DFT results

With HSE06@PBE, we obtain for a two-dimensional crystal of tungsten disulphide an electron affinity of 3.6 eV.

Calculations on a two-dimensional crystal of TiPt₂S₂Se₄ (-2% uniaxial strain along a shortest lattice vector) with r²SCAN (remark: doubtful) yield an electron affinity of 4.9 eV.

Calculations on a two-dimensional crystal of MnBi₂Te₄ with HSE yield an electron affinity of 3.9 eV.

Calculations on a two-dimensional crystal of BiSbSe₃ (+2.25% biaxial strain in its plane) with PBE0@PBE (remark: doubtful) yield an electron affinity of 4.9 eV.

Calculations on a sheet of SnS2 (-1.6% uniaxial strain along a shortest lattice vector) with WC yield an electron affinity of 5.2 eV.

With GGA-PBEsol, we obtain for a sheet of In3GaS4 (-0.5% biaxial strain in its plane) (remark: doubtful) an electron affinity of 4.5 eV.

Calculations on a two-dimensional crystal of VReSe₂S₂ (-1% uniaxial strain in its plane, at right angles to a shortest lattice vector) with GGA-PBE (remark: doubtful) yield an electron affinity of 4.2 eV.

With rSCAN, we obtain for a two-dimensional crystal of ZrSn₃S₈ an electron affinity of 5.9 eV.

Calculations on a two-dimensional crystal of molybdenum diselenide with RPBE yield an electron affinity of 3.9 eV.

With r²SCAN, we obtain for a two-dimensional crystal of palladium ditelluride (-1% biaxial strain in its plane) an electron affinity of 3.8 eV.

With GGA-PBE, we obtain for a two-dimensional crystal of cadmium(II) iodide an electron affinity of 3.7 eV.

With TPSS, we obtain for a two-dimensional crystal of SnPtS₄ (+2% biaxial strain in its plane) an electron affinity of 4.9 eV.